Simulation summary

compound, space group, system, method, remark, result
cubic BN, -, "B vacancy neighboring C on the N site (V_B–C_N), charge -1, spin 1/2, about Cs symmetry, nucleus: N with 3 B at 1.50 to 1.52 Å, with the most spin, mean of 2 alike", r2SCAN on HSE06 geometries, in a test radical the isotropic part was over 25% off the all-electron value, ¹⁴N Fermi contact hyperfine constant 50.5 MHz; dipolar hyperfine coupling T of ¹⁴N (A∥ = A_iso + 2T) 22.6 MHz
wurtzite GaN, #186, "W interstitial (W_i), charge +1, spin 1/2, about Cs symmetry, nucleus: N with 3 Ga at 1.96 to 2.00 Å and 1 W at 2.15 Å, 2.15 Å from the atom with the most spin, mean of 2 alike", r2SCAN on HSE06 geometries, in a test radical the isotropic part was over 25% off the all-electron value, ¹⁴N Fermi contact hyperfine constant 7.34 MHz; dipolar hyperfine coupling T of ¹⁴N (A∥ = A_iso + 2T) 3.54 MHz
wurtzite AlN, #186, "Be on the Al site neighboring B on the Al site (Be_Al–B_Al), charge 0, spin 1/2, about C1 symmetry, nucleus: N with 1 B at 1.67 Å and 3 Al at 1.93 to 1.94 Å, 2.5 Å from the atom with the most spin", PBEsol on HSE06 geometries, -, ¹⁴N Fermi contact hyperfine constant 13.0 MHz; dipolar hyperfine coupling T of ¹⁴N (A∥ = A_iso + 2T) 5.68 MHz; quadrupolar coupling constant C_Q for nitrogen-14 1.60 MHz; net spin within the atom's Voronoi cell 0.108 electrons